Computed values

underdense amorphous InGaZnO4 of density 5.24 g/cm³, In atom (bonded to 6 O at 2.09 to 2.33 Å), non-defective cell, melt-quench realization 6 by r2SCAN (remark: such values missed their lab check, which had only other elements; a learned potential made the glass) => quadrupole coupling C_Q of ¹¹⁵In -191 MHz, field-gradient asymmetry η 0.73
amorphous In-Ga oxide (In:Ga = 3:1), In atom (bonded to 6 O at 2.12 to 2.34 Å), defect-free, quenched sample 4 by LAK on r2SCAN geometries (remark: such values missed their lab check, which had only other elements; a learned potential made the glass) => quadrupole coupling C_Q of ¹¹⁵In 175 MHz